Computed values

We ran RPBE on N diffusion along the (21-31) twin boundary in hcp Ru (remark: the same calculation in r2SCAN missed its lab check) and found that its segregation energy relative to the most stable site in bulk Ru (negative = favourable) is -1.58 eV.